Calculated properties

- CaGa<sub>4</sub>O<sub>7</sub> (space group C2/c), +2% biaxial strain in the (001) plane: DFT (PBE) energy relative to the unstrained cell 5.709 meV/atom, mean in-plane stress, positive in tension 3.143 GPa
- TaNbCo4 (space group P-6m2), +2% biaxial strain in the (0001) plane: PET-OMat-S (machine-learned potential) energy relative to the unstrained cell 12.26 meV/atom, mean in-plane stress, positive in tension 7.399 GPa
- HfTiV<sub>2</sub>O<sub>8</sub> (space group Cmm2), +2% biaxial strain in the (010) plane, other dimensions held: PET-OMat-S (machine-learned potential) energy relative to the unstrained cell 14.93 meV/atom, mean in-plane stress, positive in tension 10.38 GPa
- Ge<sub>3</sub>Si (space group P3m1), -1.2% uniaxial strain along [1-100]: DFT (PBEsol) energy relative to the unstrained cell 1.304 meV/atom, uniaxial stress, positive in tension -1.645 GPa
- TaNb<sub>2</sub>CO<sub>2</sub> (space group Cm), +1.5% uniaxial strain along [010]: PET-OMat-S (machine-learned potential) energy relative to the unstrained cell 2.511 meV/atom, uniaxial stress, positive in tension 4.600 GPa
- CoAl7 (space group Pmmm), +1.5% biaxial strain in the (001) plane, other dimensions held: MEAM (force field) energy relative to the unstrained cell 4.436 meV/atom, mean in-plane stress, positive in tension 2.998 GPa
- RbBiO<sub>3</sub> (space group Pm-3m), -2.4% uniaxial strain along [110], other dimensions held: DFT (PBEsol) energy relative to the unstrained cell 5.830 meV/atom, uniaxial stress, positive in tension -4.970 GPa
- PdAg<sub>2</sub>ZnAl<sub>4</sub> (space group Amm2), -1.6% biaxial strain in the (010) plane: WC (remark: doubtful) energy relative to the unstrained cell 2.360 meV/atom
- Pd<sub>6</sub>GeSi<sub>2</sub> (space group P-6), -3% biaxial strain in the (0001) plane: MACE-MPA-0 (machine-learned potential) energy relative to the unstrained cell 12.43 meV/atom, mean in-plane stress, positive in tension -4.671 GPa
- KRbSn<sub>2</sub>O<sub>3</sub> (space group R-3m), +1.6% biaxial strain in the (0001) plane: PET-MAD-S 1.6 (machine-learned potential) energy relative to the unstrained cell 3.526 meV/atom, mean in-plane stress, positive in tension 1.527 GPa
- AgCuAu<sub>2</sub>Sn<sub>2</sub> (space group Cmcm), +2.4% biaxial strain in the (001) plane: DFT (r2SCAN) (remark: doubtful) energy relative to the unstrained cell 7.902 meV/atom
- zinc-blende aluminium phosphide (space group F-43m), +1% biaxial strain in the (110) plane, other dimensions held: DFT-LDA energy relative to the unstrained cell 2.570 meV/atom, mean in-plane stress, positive in tension 2.087 GPa
- BC2N (space group Pmm2), -2.25% biaxial strain in the (100) plane: DFT (PBE) energy relative to the unstrained cell 20.10 meV/atom, mean in-plane stress, positive in tension -24.62 GPa
- Pb<sub>4</sub>TeSe<sub>3</sub> (space group Pm-3m), -3.6% uniaxial strain along [111], other dimensions held: DFT (PBEsol) (remark: doubtful) energy relative to the unstrained cell 8.767 meV/atom
- W4Mo (space group Fmmm), -1.5% biaxial strain in the (100) plane: EAM (force field) energy relative to the unstrained cell 12.48 meV/atom, mean in-plane stress, positive in tension -8.443 GPa
- rock-salt titanium mononitride, +0.75% biaxial strain in the (001) plane: GFN1-xTB (tight binding) energy relative to the unstrained cell 1.501 meV/atom, mean in-plane stress, positive in tension 2.798 GPa
- Ba<sub>2</sub>CoSi<sub>2</sub>O<sub>7</sub> (space group P-42<sub>1</sub>m), +4.5% shear strain between [110] and [001]: rigid-ion Morse (force field) energy relative to the unstrained cell 3.763 meV/atom, shear stress 1.700 GPa
- Co<sub>3</sub>NiSi<sub>8</sub> (space group Pm-3m), +0.8% uniaxial strain along [001]: GFN1-xTB (tight binding) energy relative to the unstrained cell 0.080 meV/atom, uniaxial stress, positive in tension 0.224 GPa
- Pt6GeSi2 (space group P-62m), +1% biaxial strain in the (0001) plane: DFT (PBE) (remark: doubtful) energy relative to the unstrained cell 0.949 meV/atom
- bismuth selenoiodide (BiSeI) (space group Pnma), +1.6% uniaxial strain along [010], other dimensions held: PBE+D3(BJ) energy relative to the unstrained cell 1.277 meV/atom, uniaxial stress, positive in tension 0.811 GPa
- CoNi<sub>2</sub>Si<sub>6</sub> (space group Immm), -1.5% biaxial strain in the (001) plane: GFN1-xTB (tight binding) energy relative to the unstrained cell 3.145 meV/atom, mean in-plane stress, positive in tension -2.515 GPa
- zinc-blende ZnTe, -0.5% biaxial strain in the (001) plane: PET-MAD-S 1.6 (machine-learned potential) energy relative to the unstrained cell 0.295 meV/atom, mean in-plane stress, positive in tension -0.332 GPa
- NaLiTaNbO<sub>6</sub> (space group C2), +2% biaxial strain in the (100) plane: DFT (PBE) energy relative to the unstrained cell 4.219 meV/atom, mean in-plane stress, positive in tension 2.769 GPa
- LaLuAl2O6 (space group R32), -1.2% biaxial strain in the (0001) plane: DFT (r2SCAN) energy relative to the unstrained cell 5.111 meV/atom, mean in-plane stress, positive in tension -6.241 GPa
- cubic Rb<sub>3</sub>Bi (space group Fm-3m), +1.5% uniaxial strain along [111], other dimensions held: PBE+D3 energy relative to the unstrained cell 0.607 meV/atom, uniaxial stress, positive in tension 0.291 GPa
- L10 NiFe, +2% biaxial strain in the (110) plane: PET-OMat-S (machine-learned potential) energy relative to the unstrained cell 5.055 meV/atom, mean in-plane stress, positive in tension 3.453 GPa
- tetragonal barium titanium oxide, -1% biaxial strain in the (100) plane: r2SCAN+SOC energy relative to the unstrained cell 1.941 meV/atom, mean in-plane stress, positive in tension -2.458 GPa
- CsBiO<sub>3</sub> (space group Pm-3m), -2.4% uniaxial strain along [001]: DFT (PBEsol) energy relative to the unstrained cell 5.980 meV/atom, uniaxial stress, positive in tension -4.929 GPa
- Hg<sub>4</sub>SnGeSe<sub>8</sub> (space group C2), +2.4% uniaxial strain along [010]: DFT (PBE) energy relative to the unstrained cell 1.204 meV/atom, uniaxial stress, positive in tension 0.558 GPa
- Ru<sub>4</sub>Cu<sub>3</sub>Al<sub>3</sub> (space group C2/m), +1.5% biaxial strain in the (001) plane: PET-OMAD-S (machine-learned potential) energy relative to the unstrained cell 2.640 meV/atom, mean in-plane stress, positive in tension 2.242 GPa
- EuGe2-type barium disilicide, -4.5% biaxial strain in the (0001) plane, other dimensions held: PET-MAD-S 1.6 (machine-learned potential) energy relative to the unstrained cell 47.80 meV/atom, mean in-plane stress, positive in tension -7.711 GPa
- CdHg5S6 (space group Pm), -2.25% biaxial strain in the (001) plane: DFT (PBEsol) (remark: doubtful: it includes the strain energy of another functional's geometry) energy relative to the unstrained cell -1.241 meV/atom